At the HSE12+SOC level, a sheet of ZnSbI (space group Cmcm) (1 layer) shows a calculated band gap of 1.63 eV.
At the r2SCAN meta-GGA level, NbPtCu2Ni2 (space group Imm2, no. 44) shows a calculated band gap of 0.00 eV.
At the HSE06 hybrid DFT level, the (101) surface of Ag4Cu (space group I4/m) (10.0 Å film) shows a calculated band gap of 0.00 eV.
According to GGA-PBEsol, MgScRuIrZn2 (space group P1, no. 1) has a calculated band gap of 0.00 eV.
At the HSE06 hybrid DFT level, the (110) MgHN surface (space group Ama2, no. 40) (thickness t = 8.8 Å) shows a calculated band gap of 3.29 eV.
According to GGA-PBEsol, CaPbOPo (space group P4/nmm, no. 129) has a calculated band gap of 0.99 eV.
According to MS-B86bl, Ta3NbPd8 (space group Immm, no. 71) has a calculated band gap of 0.00 eV.
At the HSE06 hybrid DFT level, the (100) surface of La3Ni2N3P2 (space group I4/mmm) (5.7 Å film) shows a calculated band gap of 0.00 eV.
According to mBEEF, the (110) Ta3Au surface (space group P4/mmm, no. 123) (thickness t = 7.1 Å) has a calculated band gap of 0.00 eV. Experimentally, bulk Ta3Au (A15, Pm-3n) has a band gap of 0 eV (a metal, no gap).
According to DD-r2SCANH, Cs2NiCl5 (space group I4mm, no. 107) has a calculated band gap of 2.45 eV.
According to GGA-PBEsol, the (110) Zr2Pt2GaSb surface (space group I-42d, no. 122) (thickness t = 6.6 Å) has a calculated band gap of 0.00 eV.
At the r2SCAN meta-GGA level, Rh2PdSn (space group I4/mmm) shows a calculated band gap of 0.00 eV.
At the vdW-DF-cx level, the (100) Ca2MgPd2 surface (space group Immm, no. 71) (thickness t = 8.6 Å) shows a calculated band gap of 0.00 eV.
At the PBEsol+DMFT level, LaCrAs2 (space group R-3m, no. 166) shows a calculated band gap of 0.00 eV.
At the PBEsol+DMFT level, the (11-20) PtNi2Cu3 surface (space group P3m1, no. 156) (thickness t = 3.9 Å) shows a calculated band gap of 0.00 eV.
At the HSE06 hybrid DFT level, the (001) Ta6WMo5 surface (space group Immm, no. 71) (thickness t = 20.3 Å) shows a calculated band gap of 0.00 eV.
According to GGA-PBEsol, IrAlO4 (space group I41md, no. 109) has a calculated band gap of 0.00 eV.
According to r2SCAN meta-GGA, Ni3AgCo2Sn2 (space group Pm, no. 6) has a calculated band gap of 0.00 eV.
At the HSE06+D3 level, a sheet of SnZrBr6 (space group C2/m) (1 layer) shows a calculated band gap of 2.74 eV.
At the PBEsol+DMFT level, Mn6Ga5Al (space group Cmmm, no. 65) shows a calculated band gap of 0.00 eV.
At the HSE06 hybrid DFT level, the (11-20) BaGaAl surface (space group P-6m2, no. 187) (thickness t = 8.9 Å) shows a calculated band gap of 0.00 eV.
According to HSEsol, the (010) surface of FrAsH (space group C2/m) (8.6 Å film) has a calculated band gap of 0.23 eV.
At the HSE06 hybrid DFT level, the (110) Co2GaAl surface (space group Fm-3m, no. 225) (thickness t = 10.0 Å) shows a calculated band gap of 0.00 eV.
According to DD-PBE0, Ca2WO5 (space group C2, no. 5) has a calculated band gap of 5.88 eV.